Simulation summary

r2SCAN+rVV10 predicts that monoclinic Cr2Mn2Mg3Se7 (C2/m) has an E_f of -1.05 eV per atom.
r2SCAN meta-GGA predicts that triclinic Cd2B2O5 (P-1) has an E_f of -2.06 eV per atom.
r2SCAN meta-GGA predicts that tetragonal CuFe2Mn2 (P4/nmm) has an E_f of 0.03 eV per atom.
r2SCAN meta-GGA gives Ca13Ni2Pb2 (I4/mmm) an E_f of -0.18 eV per atom.
GGA-PBEsol gives hexagonal Ni7B3 (P63mc) an E_f of -0.31 eV per atom.
r2SCAN+rVV10 predicts that orthorhombic AuPtLa (Imm2) has an E_f of -0.96 eV per atom.
r2SCAN meta-GGA gives Sr3Mn2Ni4P6 (I4/mmm) an E_f of -0.91 eV per atom.
HSE06 hybrid DFT gives cubic AlTlRb2F6 (Fm-3m) an E_f of -3.04 eV per atom.
r2SCAN meta-GGA gives MgH2 (P63/mmc) an E_f of -0.02 eV per atom. In the lab, MgH2 (P42/mnm) shows a formation enthalpy of -75.3 kJ/mol (298.15 K).
r2SCANh gives cubic Cd2RuH6 (Fm-3m) an E_f of -0.05 eV per atom.
r2SCAN meta-GGA gives monoclinic Fe3NiLi4O8 (C2/m) an E_f of -1.78 eV per atom.
r2SCAN+U predicts that orthorhombic ZrSrO3 (Imma) has an E_f of -3.68 eV per atom. In the lab, ZrSrO3 (Pnma) shows a formation enthalpy of -1767.3 kJ/mol (298 K).